DFT results

HSE06 ΔSCF on r2SCAN+rVV10 geometries gives an F atom (bonded to Al of the surface) of reacted CF2 (split into CF (on Al and O) and F (on Al)) on bare amorphous Al2O3 (coverage 0.90 per nm²) (remark: its lab check passed, but had no case like this; one small patch, and a learned potential made the glass; other products may be lower) a F 1s core-level binding energy (CLBE, from the surface's pre-adsorption vacuum level, aligned to one measured peak) of 690.17 eV.
PBEsol ΔSCF on r2SCAN+rVV10 geometries gives an F atom (bonded to W; F-W 1.83 Å) of intact adsorbed WF6 on AlN(0001) with 75% F coverage relative to the top-layer Al sites (adsorption density 1.00 nm⁻²) (remark: its lab check passed, but had no case like this; the slab has an unscreened polarization field; the slab's own field lowers the top's lines by roughly 0.55 eV against the substrate's; a bond of the surface opens; less sure, as electrons probably drifted into a level that the hole pulls down) a F 1s core-level binding energy (CLBE, from the surface's pre-adsorption vacuum level, aligned to one measured peak) of 692.74 eV.
PBEsol ΔSCF on r2SCAN+rVV10 geometries gives an F atom (bonded to Si of the surface; F-surface Si 1.61 Å) of reacted ClF3 (split into Cl (on Ge) and 3 × F (on Si)) on bare Si0.5Ge0.5(100) slab with surface dimers buckled in a p(2 × 2) pattern (adsorption density 0.82 nm⁻²) (remark: one random arrangement of the alloy; other products may be lower) a F 1s core-level binding energy (CLBE, from the surface's pre-adsorption vacuum level, aligned to one measured peak) of 689.83 eV.
PBEsol ΔSCF on r2SCAN+rVV10 geometries predicts that an F atom (bonded to 3 Co of the surface; one of 2 alike) of the adsorbed product of the step WF5* → WF4* + F* (earlier: WF6 dissociates at its bond to F) on clean Co(0001) (adsorption density 1.19 nm⁻²) (remark: its lab check passed, but had no case like this; the product may have lower forms) has a F 1s binding energy (referenced to the Fermi level, calibrated to one measured line) of 683.81 eV.
r2SCAN ΔSCF on r2SCAN+rVV10 geometries gives an F atom (in F5Mo; bonded to Mo, and to 2 La of the surface; F-Mo 1.93 Å, F-surface La 2.84 to 2.87 Å; one of 2 alike) of reacted MoF6 (split into F5MoO (with O from the slab, on La) and F (on La)) on bare hexagonal La2O3(0001) (coverage 0.83 per nm²) (remark: its lab check passed, but had no case like this; other products may be lower; a little less sure, as it converged slowly) a F 1s core-level binding energy (CLBE, from the surface's pre-adsorption vacuum level, aligned to one measured peak) of 690.88 eV.
HSE06 ΔSCF gives an added F atom (bonded to 1 Ga at 1.90 Å and 1 In at 2.24 Å with an angle of 111°; 1.2 Å into the amorphous In3GaZn2O8 from the interface) at an O vacancy with added F (charge +1; 1.2 Å into the amorphous In3GaZn2O8 from the interface) in a stack of a-Al2O3/a-In3GaZn2O8 stack (remark: atoms' shifts narrowly missed their lab check; one small model of the interface) a F 1s BE vs. amorphous In3GaZn2O8 VBM (calibrated to one measured line) of 683.06 eV.
PBEsol ΔSCF on r2SCAN+rVV10 geometries predicts that an F atom (in FS; bonded to S) of reacted SF4 (split into FS (on Ti) and 3 × F (on Ti)) on bare TiN(100) (coverage 0.86 per nm²) (remark: its lab check passed, but had no case like this; other products may be lower) has a F 1s binding energy (referenced to the Fermi level, calibrated to one measured line) of 684.65 eV.
PBEsol ΔSCF on r2SCAN+rVV10 geometries gives an F atom (bonded to Al of the surface; one of 3 alike) of reacted SF6 (split into F3S (with no bond to the surface) and 3 × F (on Al)) on bare Al(111) (coverage 0.91 per nm²) (remark: its lab check passed, but had no case like this; other products may be lower) a F 1s binding energy (referenced to the Fermi level, calibrated to one measured line) of 683.98 eV.
r2SCAN ΔSCF on r2SCAN+rVV10 geometries gives an F atom (bonded to Mo, and to Ga of the surface; F-Mo 2.10 Å, F-surface Ga 1.95 Å) of intact adsorbed MoF6 on pristine GaN (10-10) facet (adsorption density 1.01 nm⁻²) (remark: its lab check passed, but had no case like this) a F 1s core-level binding energy (CLBE, from the surface's pre-adsorption vacuum level, aligned to one measured peak) of 690.23 eV.
HSE06 ΔSCF on r2SCAN+rVV10 geometries gives an F atom (bonded to Mo; F-Mo 1.81 Å; one of 2 alike) of intact adsorbed MoF6 on clean monoclinic HfO2(001) slab (adsorption density 0.95 nm⁻²) (remark: its lab check passed, but had no case like this; the surface is metastable, as it has a lower form; partly dissociated, with a bond stretched by over 18%; at best metastable, as a reacted form is lower; a bond of the surface opens; less sure, as electrons probably drifted into a level that the hole pulls down) a F 1s core-level binding energy (CLBE, from the surface's pre-adsorption vacuum level, aligned to one measured peak) of 691.40 eV.
PBEsol ΔSCF on r2SCAN+rVV10 geometries predicts that an F atom (bonded to C; F-C 1.35 Å; one of 2 alike) of intact adsorbed hexafluorobutadiene on distorted, bare (100) slab of cubic TaN (adsorption density 0.65 nm⁻²) (remark: its lab check passed, but had no case like this; the thin slab distorts; the surface is metastable, as it has a lower form; the slab is probably too thin, so it may be 0.4 eV off; at best metastable, as a reacted form is lower) has a F 1s binding energy (referenced to the Fermi level, calibrated to one measured line) of 687.17 eV.
HSE06 ΔSCF on r2SCAN+rVV10 geometries gives an F atom (in C2F2; bonded to C; F-C 1.35 Å) of reacted hexafluorobutadiene (split into C2F3 (on N and Si), C2F2 (on N and Si) and F (on Si)) on adsorbate-free β-Si3N4(0001) (adsorption density 0.67 nm⁻²) (remark: its lab check passed, but had no case like this; the surface is metastable, as it has a lower form; other products may be lower) a F 1s core-level binding energy (CLBE, from the surface's pre-adsorption vacuum level, aligned to one measured peak) of 692.00 eV.
RPBE ΔSCF on r2SCAN+rVV10 geometries gives an F atom (in F5W; bonded to W, and to Ir of the surface; one of 2 alike) of the adsorbed product of the step WF6 → WF5* + F* on clean Ir(111) (adsorption density 0.98 nm⁻²) (remark: its lab check passed, but had no case like this; the product may have lower forms) a F 1s binding energy (referenced to the Fermi level, calibrated to one measured line) of 683.90 eV.
PBEsol ΔSCF on r2SCAN+rVV10 geometries gives an F atom (bonded to In of the surface) of the adsorbed product of the step WF6 → WF5* + F* on pristine InAs (110) facet (adsorption density 0.64 nm⁻²) (remark: its lab check passed, but had no case like this; the product may have lower forms) a F 1s core-level binding energy (CLBE, from the surface's pre-adsorption vacuum level, aligned to one measured peak) of 687.31 eV.
LAK ΔSCF on r2SCAN geometries predicts that an added F atom (bonded to 2 Ti at 2.16 to 2.23 Å and 2 Hf at 2.35 to 2.37 Å; 1.4 Å outside the electrode's outer plane that the polarization points away from) at F on O's site (1.4 Å outside the electrode's outer plane that the polarization points away from) in a stack of TiN(111)/orthorhombic Hf0.5Zr0.5O2/TiN(111) stack (remark: atoms' shifts narrowly missed their lab check; one small model of the interface; atoms move off their sites; the stack's own moments are left out; the oxide's binding energies are probably too high) has a F 1s BE (vs. EF, calibrated to one measured line) of 686.37 eV.
r2SCAN ΔSCF on r2SCAN+rVV10 geometries gives an F atom (in F4W; bonded to W; F-W 1.93 Å; one of 2 alike) of the adsorbed product of the step WF5* → WF4* + F* (earlier: WF6 dissociates at its bond to F) on bare Ge(100), with buckled dimers (p(2×2)) (coverage 0.78 per nm²) (remark: its lab check passed, but had no case like this; the product may have lower forms; less sure, as electrons probably drifted into a level that the hole pulls down) a F 1s core-level binding energy (CLBE, from the surface's pre-adsorption vacuum level, aligned to one measured peak) of 688.63 eV.
HSE06 ΔSCF on r2SCAN+rVV10 geometries predicts that an F atom (bonded to C; F-C 1.32 Å; one of 3 alike) of intact adsorbed hexafluoroacetylacetone (enol) on bare β-Ga2O3(010) (coverage 0.73 per nm²) (remark: its lab check passed, but had no case like this; the surface is metastable, as it has a lower form; at best metastable, as a reacted form is lower; a bond of the surface opens) has a F 1s core-level binding energy (CLBE, from the surface's pre-adsorption vacuum level, aligned to one measured peak) of 694.54 eV.
r2SCAN ΔSCF on r2SCAN+rVV10 geometries gives an F atom (bonded to Ti of the surface; F-surface Ti 1.75 Å) of reacted XeF2 (split into Xe (with no bond to the surface) and 2 × F (on Ti)) on clean (101)-oriented anatase-type TiO2 surface (adsorption density 0.86 nm⁻²) (remark: its lab check passed, but had no case like this; other products may be lower) a F 1s core-level binding energy (CLBE, from the surface's pre-adsorption vacuum level, aligned to one measured peak) of 689.72 eV.
r2SCAN ΔSCF on r2SCAN+rVV10 geometries predicts that an F atom (bonded to 2 W of the surface; one of 3 alike) of the adsorbed product of the step WF4* → WF3* + F* (earlier: WF6 dissociates at its bond to F, then the fragment gives F to the face) on bare W(110) (coverage 0.88 per nm²) (remark: its lab check passed, but had no case like this; the product may have lower forms) has a F 1s binding energy (referenced to the Fermi level, calibrated to one measured line) of 684.42 eV.
RPBE ΔSCF on r2SCAN+rVV10 geometries gives an F atom (in FN; bonded to N) of reacted NF3 (split into FN (on Pt) and 2 × F (on Pt)) on bare Pt(111) (coverage 0.94 per nm²) (remark: its lab check passed, but had no case like this; other products may be lower) a F 1s binding energy (referenced to the Fermi level, calibrated to one measured line) of 684.86 eV.
r2SCAN ΔSCF on r2SCAN+rVV10 geometries gives an F atom (bonded to Ta, and to Si of the surface; one of 2 alike) of intact adsorbed TaF5 on clean CoSi2(111) surface with Si–Co–Si trilayer termination (adsorption density 0.91 nm⁻²) (remark: its lab check passed, but had no case like this; partly dissociated, with a bond stretched by over 18%) a F 1s binding energy (referenced to the Fermi level, calibrated to one measured line) of 685.46 eV.
PBEsol ΔSCF on r2SCAN+rVV10 geometries gives an F atom (bonded to 2 Cu of the surface; one of 2 alike) of reacted NF3 (split into FN (on Cu) and 2 × F (on Cu)) on bare Cu(100) (coverage 0.99 per nm²) (remark: its lab check passed, but had no case like this; other products may be lower) a F 1s binding energy (referenced to the Fermi level, calibrated to one measured line) of 682.90 eV.
HSE06 ΔSCF gives an added F atom (bonded to 1 Hf at 1.95 Å; 1.0 Å into the amorphous InGa3Zn2O8 from the interface) at an O vacancy with added 2 F (charge 0; 1.4 Å into the amorphous InGa3Zn2O8 from the interface) in a stack of amorphous HfO2 on amorphous InGa3Zn2O8 (remark: atoms' shifts narrowly missed their lab check; one small model of the interface; includes a wider rearrangement of the stack) a F 1s BE vs. amorphous InGa3Zn2O8 VBM (calibrated to one measured line) of 681.13 eV.
HSE06 ΔSCF gives an added F atom (bonded to 1 Zr at 2.07 Å and 1 Hf at 2.17 Å with an angle of 123°; 0.7 Å into the orthorhombic Hf0.5Zr0.5O2 from the interface) at an O vacancy with added F (charge +1; 0.7 Å into the orthorhombic Hf0.5Zr0.5O2 from the interface) in a stack of orthorhombic Hf0.5Zr0.5O2(100)/amorphous SiO2 stack (remark: atoms' shifts narrowly missed their lab check; one small model of the interface; the alloy is an ordered stand-in) a core-level F 1s binding energy (from the valence band maximum of orthorhombic Hf0.5Zr0.5O2, calibrated to one measured line) of 682.70 eV.